First-principles data

- polar orthorhombic HfO2 with Ce substituting for 6.25% of the cations, all stresses relaxed to zero, one SQS model Hf30Ce2O64, homogeneous (not domain-wall) switching with polar and spacer layers swapped: r²SCAN+rVV10 (remark: this method missed its lab check; another path to the same state is lower; real films switch at far lower fields) intrinsic coercive field from the path's steepest slope (forward) 16.3 MV/cm, intrinsic coercive field from the path's steepest slope (backward) 16.2 MV/cm
- polar orthorhombic ZrO2 (space group 29) with cation-site Gd at 6.25% and compensating O vacancies on 1.56% of the O sublattice, film orientation (001), biaxial strain -1%, one Zr30Gd2O63 SQS, switching path: uniform, via tetragonal: r2SCAN (remark: the same calculation in r2SCAN+rVV10 missed its lab check; real films switch at far lower fields) intrinsic coercive field from the path's steepest slope (forward) 6.1 MV/cm, intrinsic coercive field from the path's steepest slope (backward) 4.7 MV/cm
- Hf0.25Zr0.75O2 in the polar orthorhombic phase (space group Pca2_1, No. 29) with uncompensated V_O on 4.69% of O sites, zero stress, single Zr24Hf8O61 SQS, homogeneous polarization switching via Pbcm, O ions crossing the cation planes: LDA (remark: the same calculation in r2SCAN+rVV10 missed its lab check; real films switch at far lower fields) intrinsic coercive field from the path's steepest slope (forward) 12.0 MV/cm, intrinsic coercive field from the path's steepest slope (backward) 11.7 MV/cm
- polar o-Hf0.5Zr0.5O2 co-doped on the cation sublattice with Ga (12.5%) and Ta (12.5%), zero stress, one Hf12Zr12Ga4Ta4O64 SQS supercell, coherent switching path through the t-phase: PBEsol (remark: the same calculation in r2SCAN+rVV10 missed its lab check; the tetragonal structure is distorted; real films switch at far lower fields) intrinsic coercive field from the path's steepest slope (forward) 6.2 MV/cm, intrinsic coercive field from the path's steepest slope (backward) 29.2 MV/cm
- polar orthorhombic HfO2 with Ce substituting for 3.12% of the cations, all stresses relaxed to zero, one SQS model Hf31CeO64, homogeneous (not domain-wall) switching with polar and spacer layers swapped: LDA (remark: the same calculation in r2SCAN+rVV10 missed its lab check; another path to the same state is lower; real films switch at far lower fields) intrinsic coercive field from the path's steepest slope (forward) 21.7 MV/cm, intrinsic coercive field from the path's steepest slope (backward) 21.7 MV/cm
- polar orthorhombic Hf0.5Zr0.5O2 (space group 29) with cation-site Gd at 6.25% and compensating O vacancies on 1.56% of the O sublattice, film orientation (111), biaxial strain -3%, one Hf15Zr15Gd2O63 SQS, switching path: uniform, via tetragonal: r²SCAN+rVV10 (remark: this method missed its lab check; real films switch at far lower fields) intrinsic coercive field from the path's steepest slope (forward) 10.0 MV/cm, intrinsic coercive field from the path's steepest slope (backward) 4.9 MV/cm
- polar orthorhombic (Pca21) Hf0.5Zr0.5O2 with Y on 6.25% of the cation sites, compensating vacancies on 1.56% of the O sites and uncompensated vacancies on 3.12% of the O sites, stress-free, one quasi-random Hf15Zr15Y2O61 cell, uniform polarization reversal through the tetragonal structure: r²SCAN+rVV10 (remark: this method missed its lab check; real films switch at far lower fields) intrinsic coercive field from the path's steepest slope (forward) 8.8 MV/cm, intrinsic coercive field from the path's steepest slope (backward) 7.2 MV/cm
- Hf0.5Zr0.5O2:Ge (polar orthorhombic, Pca2_1) with Ge on 3.12% of cation sites and 3.12% of O sites vacant, the vacancies uncompensated, all stresses relaxed to zero, one SQS model Zr16Hf15GeO62, homogeneous (not domain-wall) switching with polar and spacer layers swapped: r²SCAN+rVV10 (remark: this method missed its lab check; another path to the same state is lower; real films switch at far lower fields) intrinsic coercive field from the path's steepest slope (forward) 15.9 MV/cm, intrinsic coercive field from the path's steepest slope (backward) 15.9 MV/cm
- wurtzite-type GaN with scandium substituted on 50% of the cation sites, σ = 0, Ga24Sc24N48 SQS (one configuration), homogeneous P reversal, wurtzite → h-BN-like → inverted wurtzite: r²SCAN+rVV10 (remark: this method missed its lab check; real films switch at far lower fields) intrinsic coercive field from the path's steepest slope (forward) 8.5 MV/cm, intrinsic coercive field from the path's steepest slope (backward) 8.3 MV/cm
- polar orthorhombic (Pca21) Hf0.5Zr0.5O2 with In on 12.5% of the cation sites and compensating vacancies on 3.12% of the O sites, stress-free, one quasi-random Hf14Zr14In4O62 cell, uniform polarization reversal with the polar and spacer layers swapping roles: r2SCAN (remark: the same calculation in r2SCAN+rVV10 missed its lab check; real films switch at far lower fields) intrinsic coercive field from the path's steepest slope (forward) 6.7 MV/cm, intrinsic coercive field from the path's steepest slope (backward) 4.5 MV/cm
- polar orthorhombic (Pca21) ZrO2 with Bi on 6.25% of the cation sites and compensating vacancies on 1.56% of the O sites, stress-free, one quasi-random Zr30Bi2O63 cell, uniform polarization reversal with oxygen crossing the cation planes, through Pbcm: LDA (remark: the same calculation in r2SCAN+rVV10 missed its lab check; real films switch at far lower fields) intrinsic coercive field from the path's steepest slope (forward) 15.3 MV/cm, intrinsic coercive field from the path's steepest slope (backward) 13.6 MV/cm
- AlN (wurtzite), Zr content 18.8% of cation sites, compensating cation vacancies 6.25% of cation sites, σ = 0, Al36Zr9N48 SQS (one configuration), homogeneous P reversal, wurtzite → h-BN-like → inverted wurtzite: PBEsol (remark: the same calculation in r2SCAN+rVV10 missed its lab check; real films switch at far lower fields) intrinsic coercive field from the path's steepest slope (forward) 13.1 MV/cm, intrinsic coercive field from the path's steepest slope (backward) 12.4 MV/cm
- wurtzite-type GaN with boron substituted on 6.25% of the cation sites, σ = 0, Ga45B3N48 SQS (one configuration), homogeneous P reversal, wurtzite → h-BN-like → inverted wurtzite: PBEsol (remark: the same calculation in r2SCAN+rVV10 missed its lab check; real films switch at far lower fields) intrinsic coercive field from the path's steepest slope (forward) 37.0 MV/cm, intrinsic coercive field from the path's steepest slope (backward) 37.1 MV/cm
- wurtzite-type AlN with scandium substituted on 8.33% of the cation sites, Al44Sc4N48 SQS (one configuration), (0001) film strained biaxially by +3%, homogeneous +P to -P or reverse switching through the layered hexagonal structure: r2SCAN (remark: the same calculation in r2SCAN+rVV10 missed its lab check; real films switch at far lower fields) intrinsic coercive field from the path's steepest slope (forward) 21.0 MV/cm, intrinsic coercive field from the path's steepest slope (backward) 21.0 MV/cm
- wurtzite-structure AlN containing 4.17 at.% lithium and 4.17 at.% vanadium relative to total cations, σ = 0, Al44Li2V2N48 SQS (one configuration), homogeneous P reversal, wurtzite → h-BN-like → inverted wurtzite: LDA (remark: the same calculation in r2SCAN+rVV10 missed its lab check; real films switch at far lower fields) intrinsic coercive field from the path's steepest slope (forward) 21.0 MV/cm, intrinsic coercive field from the path's steepest slope (backward) 19.3 MV/cm
- polar orthorhombic (Pca21) ZrO2 with Zn on 3.12% of the cation sites and compensating vacancies on 1.56% of the O sites, stress-free, one quasi-random Zr31ZnO63 cell, uniform polarization reversal with the polar and spacer layers swapping roles: r²SCAN+rVV10 (remark: this method missed its lab check; real films switch at far lower fields) intrinsic coercive field from the path's steepest slope (forward) 8.6 MV/cm, intrinsic coercive field from the path's steepest slope (backward) 6.6 MV/cm
- polar orthorhombic ZrO2 (space group 29) with cation-site Sr at 3.12% and compensating O vacancies on 1.56% of the O sublattice, film orientation (111), biaxial strain 0%, one Zr31SrO63 SQS, switching path: uniform, via tetragonal: r2SCAN (remark: the same calculation in r2SCAN+rVV10 missed its lab check; real films switch at far lower fields) intrinsic coercive field from the path's steepest slope (forward) 8.2 MV/cm, intrinsic coercive field from the path's steepest slope (backward) 4.9 MV/cm
- ZrO2 in the polar orthorhombic Pca2_1 structure with La replacing 6.25% and Si replacing 3.12% of the cations, charge-balanced by vacancies on 1.56% of the O sites, zero stress, one Zr29La2SiO63 SQS supercell, coherent switching path through the t-phase: PBEsol (remark: the same calculation in r2SCAN+rVV10 missed its lab check; probably an upper bound; real films switch at far lower fields) intrinsic coercive field from the path's steepest slope (forward) 9.1 MV/cm, intrinsic coercive field from the path's steepest slope (backward) 7.2 MV/cm
- wurtzite-type GaN with lutetium substituted on 41.7% of the cation sites, σ = 0, Ga28Lu20N48 SQS (one configuration), homogeneous P reversal, wurtzite → h-BN-like → inverted wurtzite: r²SCAN+rVV10 (remark: this method missed its lab check; real films switch at far lower fields) intrinsic coercive field from the path's steepest slope (forward) 17.3 MV/cm, intrinsic coercive field from the path's steepest slope (backward) 18.8 MV/cm
- Nb-substituted orthorhombic Pca2_1 Hf0.5Zr0.5O2 (Nb on 12.5% of cation sites) compensated by vacancies on 3.12% of cation sites, zero stress, one Zr14Hf13Nb4O64 SQS supercell, coherent switching path through the t-phase: r²SCAN+rVV10 (remark: this method missed its lab check; the tetragonal structure is no minimum here, so the path may pass by others; real films switch at far lower fields) intrinsic coercive field from the path's steepest slope (forward) 12.0 MV/cm, intrinsic coercive field from the path's steepest slope (backward) 9.7 MV/cm
- polar orthorhombic (Pca21) Hf0.5Zr0.5O2 with Ce on 6.25% of the cation sites, (001) film at 0% biaxial strain, one quasi-random Hf15Zr15Ce2O64 cell, uniform polarization reversal through the tetragonal structure: r2SCAN (remark: the same calculation in r2SCAN+rVV10 missed its lab check; real films switch at far lower fields) intrinsic coercive field from the path's steepest slope (forward) 12.0 MV/cm, intrinsic coercive field from the path's steepest slope (backward) 11.8 MV/cm
- polar orthorhombic HfO2 with Zr substituting for 25% of the cations, all stresses relaxed to zero, one SQS model Hf24Zr8O64, homogeneous (not domain-wall) switching with polar and spacer layers swapped: LDA (remark: the same calculation in r2SCAN+rVV10 missed its lab check; another path to the same state is lower; real films switch at far lower fields) intrinsic coercive field from the path's steepest slope (forward) 22.6 MV/cm, intrinsic coercive field from the path's steepest slope (backward) 22.4 MV/cm
- polar o-ZrO2 co-doped on the cation sublattice with Sc (6.25%) and Nb (6.25%), zero stress, single Zr28Sc2Nb2O64 SQS, homogeneous polarization switching via Pbcm, O ions crossing the cation planes: PBEsol (remark: the same calculation in r2SCAN+rVV10 missed its lab check; real films switch at far lower fields) intrinsic coercive field from the path's steepest slope (forward) 14.2 MV/cm, intrinsic coercive field from the path's steepest slope (backward) 14.1 MV/cm
- Pca2₁ Hf0.5Zr0.5O2, film orientation (001), biaxial strain -2%, one Hf16Zr16O64 SQS, switching path: uniform, via tetragonal: PBEsol (remark: the same calculation in r2SCAN+rVV10 missed its lab check; real films switch at far lower fields) intrinsic coercive field from the path's steepest slope (forward) 14.9 MV/cm, intrinsic coercive field from the path's steepest slope (backward) 14.9 MV/cm
- ZrO2 in the polar orthorhombic Pca2_1 structure with Al replacing 3.12% and Gd replacing 3.12% of the cations, charge-balanced by vacancies on 1.56% of the O sites, zero stress, one Zr30AlGdO63 SQS supercell, coherent switching path through the t-phase: r²SCAN+rVV10 (remark: this method missed its lab check; real films switch at far lower fields) intrinsic coercive field from the path's steepest slope (forward) 7.6 MV/cm, intrinsic coercive field from the path's steepest slope (backward) 7.1 MV/cm
- polar orthorhombic HfO2 with Ti substituting for 12.5% of the cations, zero stress, single Hf28Ti4O64 SQS, homogeneous polarization switching via Pbcm, O ions crossing the cation planes: r2SCAN (remark: the same calculation in r2SCAN+rVV10 missed its lab check; real films switch at far lower fields) intrinsic coercive field from the path's steepest slope (forward) 15.9 MV/cm, intrinsic coercive field from the path's steepest slope (backward) 15.8 MV/cm
- polar orthorhombic (Pca21) HfO2 with Ce on 6.25% of the cation sites, with the dopants filling adjacent cation planes in turn, normal to the polar phase's c axis, stress-free, Hf30Ce2O64 cell, uniform polarization reversal with the polar and spacer layers swapping roles: r2SCAN (remark: the same calculation in r2SCAN+rVV10 missed its lab check; another path to the same state is lower; real films switch at far lower fields) intrinsic coercive field from the path's steepest slope (forward) 13.4 MV/cm, intrinsic coercive field from the path's steepest slope (backward) 14.7 MV/cm
- wurtzite AlN with In on 8.33% of the cation sites, (0001) film at +2% biaxial strain, one quasi-random Al44In4N48 cell, uniform polarization reversal through the layered hexagonal structure: r²SCAN+rVV10 (remark: this method missed its lab check; real films switch at far lower fields) intrinsic coercive field from the path's steepest slope (forward) 31.4 MV/cm, intrinsic coercive field from the path's steepest slope (backward) 31.3 MV/cm
- polar orthorhombic Hf0.5Zr0.5O2 with Ge substituting for 6.25% of the cations, ε = -1% (biaxial), (001) film, Hf15Zr15Ge2O64 SQS supercell, uniform P reversal, spacer and polar layers trading places: LDA (remark: the same calculation in r2SCAN+rVV10 missed its lab check; real films switch at far lower fields) intrinsic coercive field from the path's steepest slope (forward) 10.2 MV/cm, intrinsic coercive field from the path's steepest slope (backward) 9.8 MV/cm
- polar o-ZrO2 co-doped on the cation sublattice with Lu (12.5%) and Nb (12.5%), all stresses relaxed to zero, one SQS model Zr24Lu4Nb4O64, homogeneous (not domain-wall) switching with polar and spacer layers swapped: r²SCAN+rVV10 (remark: this method missed its lab check; another path to the same state is lower; real films switch at far lower fields) intrinsic coercive field from the path's steepest slope (forward) 12.4 MV/cm, intrinsic coercive field from the path's steepest slope (backward) 13.6 MV/cm
- polar orthorhombic (Pca21) Hf0.5Zr0.5O2 with Lu on 12.5% of the cation sites and Nb on 12.5% of the cation sites, stress-free, one quasi-random Hf12Zr12Lu4Nb4O64 cell, uniform polarization reversal with the polar and spacer layers swapping roles: r²SCAN+rVV10 (remark: this method missed its lab check; another path to the same state is lower; real films switch at far lower fields) intrinsic coercive field from the path's steepest slope (forward) 13.2 MV/cm, intrinsic coercive field from the path's steepest slope (backward) 13.7 MV/cm
- polar orthorhombic ZrO2 with Ti substituting for 6.25% of the cations, (111) film, -1% biaxial strain, Zr30Ti2O64 SQS cell, homogeneous polarization switching via Pbcm with O crossing the cation planes: PBEsol (remark: the same calculation in r2SCAN+rVV10 missed its lab check; real films switch at far lower fields) intrinsic coercive field from the path's steepest slope (forward) 13.2 MV/cm, intrinsic coercive field from the path's steepest slope (backward) 13.2 MV/cm